Computed values

HSE run on Ag2S (Cmcm) (remark: doubtful: it relaxed to a cell whose proportions differ from the given one's by over 8%) finished: theoretical widest gap near the Fermi level = 1.863 eV, theoretical gap between filled and empty levels = 1.863 eV; vs experiment: Ag2S (P21/c): band gap 1.14 eV
HSEsol run on (001)-oriented β-SrHN surface, 11.1 Å film finished: theoretical band gap = 2.1 eV
GGA-PBEsol run on (010)-oriented Ge2 S1 Te1 surface (P2₁/m, No. 11), 6.0 Å film finished: electron affinity = 4.2 eV
GGA-PBEsol run on (010)-oriented Pb2 S1 Se2 Sn1 surface (Imm2, No. 44), 12.0 Å film finished: theoretical smallest direct gap = 0.647 eV
HSE run on Al3GaP2As2 (I4/mmm) finished: theoretical band gap = 0.0 eV
HSE run on Sr4S3 (R-3m), (10-11) surface, 3.6 Å film finished: theoretical band gap = 0.0 eV
GGA-PBEsol run on Cd3 O1 S2 (Cc, No. 9) finished: formation energy = -0.7 eV/atom
HSE06+D3 run on Ge1 S2 Se2 Sn1 (Cm, No. 8) finished: lattice constant a = 13.80 Å, lattice constant b = 3.613 Å, lattice constant c = 6.266 Å, density = 4.915 g/cm³, mean distance to the nearest neighbour = 2.493 Å, β of the conventional cell = 116.6 °
r2SCAN+SOC run on Sr2RhAuN (P4/mmm) finished: density of states within about 0.4 eV of the Fermi level = 0.371 states/eV per atom
r2SCAN+D3(BJ)-ATM run on Cl5 Cs2 Nb1 Se1 (I4mm, No. 107), Te at the Se position (TeSe), 1 in 4 finished: theoretical widest gap near the Fermi level = 1.517 eV, theoretical gap between filled and empty levels = 1.517 eV
HSE run on Pt1 Sr1 Zn1, thin (101̄0)-oriented layer, about 12 Å thick (on the ordered crystal's own axes), with Ba for the outermost Sr finished: theoretical band gap = 0.0 eV
r²SCAN run on (100)-oriented Al1 Ga2 N2 P1 surface (Imm2, No. 44), 6.8 Å film finished: surface energy = 1.1 J/m2
HSE12s run on TaIr (Pmma), (001) surface, 9.6 Å film finished: theoretical band gap = 0.0 eV
optPBE-vdW run on copper germanium sulfide (Imm2, No. 44), Bi at the Ge position (BiGe), 1 in 5 finished: density of states within about 0.4 eV of the Fermi level = 0.305 states/eV per atom
r²SCAN run on Al1 N3 Sc1 Y1 (P3m1, No. 156), neutral missing N atom (VN) (site 2 of 6), 48-atom cell finished: theoretical gap between filled and empty levels = 0.000 eV, theoretical widest gap near the Fermi level = 0.270 eV
GGA-PBEsol run on tantalum disilicide (P3₁12, No. 151), Nb at the Si position (NbSi), 1 in 18 finished: substitution energy = 2.1 eV